According to r²SCAN+rVV10, a (11-20) film of MgZnO2 (about 8 Å thick ({110} on the underlying cubic axes)) has an ionization energy of 4.85 eV.

According to LDA+SOC, a two-dimensional (2D) nanosheet of HfPtS2Se2 in Pm (2 layers) (remark: doubtful) has an ionization energy of 5.22 eV.

According to DFT (LDA), the (110) face of chalcopyrite-type CuPN2 (7.7 Å film) has an ionization energy of 5.97 eV.

At the DFT-PBE level, the (10-10) face of wurtzite AlN in P63mc (10.8 Å film) shows an ionization energy of 5.63 eV. When AlN (P63mc) is measured, the ionisation energy is 9.5 eV (air-exposed epitaxial film, unchanged after sputter and anneal, synchrotron ARUPS).

At the DFT-PBEsol level, a two-dimensional (2D) nanosheet of Cd2SbPO6 (remark: doubtful) shows an ionization energy of 6.40 eV.

According to DFT-r2SCAN, the (100) surface of SiGeN2O in P21 (14.3 Å film) has an ionization energy of 6.99 eV.

According to DFT-PBE, the (10-10) surface of wurtzite CdO in P63mc (9.3 Å film) has an ionization energy of 5.50 eV.

At the PBE+D3(BJ) level, the (100) face of ordered GaP0.5As0.5 in Pmn21 (4.0 Å film) shows an ionization energy of 5.51 eV.

According to DFT (LDA), the (010) surface of GeSe2 in Fdd2 (15.5 Å film) has an ionization energy of 5.92 eV.

At the B3LYP level, the (11-20) face of Al2AsBi in P3m1 (8.6 Å film) shows an ionization energy of 5.19 eV.

According to PBEsol+D4, a (10-10)-oriented slab of MgTe (about 7 Å thick, with Se for the outermost Te) has an ionization energy of 5.61 eV.

At the DFT (LDA) level, a two-dimensional (2D) nanosheet of Sb2Te3 in Pnma (1 layer) shows an ionization energy of 5.05 eV.